DFT results

Calculations on surface-bound TaF on aluminum-terminated Al3Ta(110) with rev-vdW-DF2 yield a shortest bond from adsorbate Ta to surface Al of 2.67 Å and a Ta-F bond length within the adsorbate of 1.88 Å.